First-principles data

YScCu (space group P4/nmm) / r²SCAN / lattice constant a 4.494 Å / lattice constant c 6.736 Å / density 4.819 g/cm³ / mean distance to the nearest neighbour 2.694 Å / shortest distance between two atoms 2.684 Å
cadmium gallate (space group Ama2, no. 40), F-on-O substitution (site 1 of 3), site fraction 1/24 / r²SCAN / lattice constant a 8.470 Å / lattice constant b 8.458 Å / lattice constant c 5.311 Å / mean distance from the doped site to its 2 nearest neighbours 1.948 Å / change in volume per atom 2.450 %
TiGe$_3$O$_8$ (space group Pmmm, no. 47), Sb-on-Ti substitution, site fraction 1/4 / r²SCAN / lattice constant a 2.899 Å / lattice constant b 6.330 Å / lattice constant c 6.341 Å / mean distance from the doped site to its 6 nearest neighbours 1.956 Å / change in volume per atom 0.923 %
Zr$_5$BN$_4$ (space group I4/m, no. 87) / r²SCAN / lattice constant a 7.358 Å / lattice constant c 4.631 Å
6H-perovskite Ba$_3$CaRu$_2$O$_9$, F-on-O substitution (next to 1 Ru), site fraction 1/18 / GGA-PBEsol (remark: not the ground state) / lattice constant a 5.859 Å / lattice constant c 14.35 Å / mean distance from the doped site to its nearest neighbour 2.081 Å / change in volume per atom 0.670 %
MoVS$_3$Te (space group P3m1, no. 156), I-on-Te substitution (next to 3 Mo), I doping level: 16.7% / rVV10 / lattice constant a 3.311 Å / lattice constant c 25.22 Å / mean distance from the doped site to its 3 nearest neighbours 2.802 Å / change in volume per atom -0.366 %
MgY2Rh (space group P4/mmm), In substituting for Mg, 1 in 8 / r²SCAN / lattice constant a 3.502 Å / lattice constant c 7.759 Å / mean distance from the doped site to its 12 nearest neighbours 3.388 Å / change in volume per atom -1.189 %
Na$_2$CdSnO$_4$ (space group P2/m, no. 10), Cl-on-O substitution (next to 1 Cd, 3 Na and 2 Sn), site fraction 1/16 / r²SCAN / lattice constant a 5.841 Å / lattice constant b 3.300 Å / lattice constant c 5.883 Å / mean distance from the doped site to its 6 nearest neighbours 2.639 Å / change in volume per atom 6.253 %